At the rev-vdW-DF2 level, the reaction HCOOH* → HCO* + OH* on Ir(211) precovered with 1.6 (Cp) per nm² (1.82 nm² cell) (remark: this method missed its lab check on clean surfaces' barriers) shows an E_a from the adsorbed reactant of 0.42 eV and a reverse activation energy relative to the separately adsorbed products of 1.22 eV.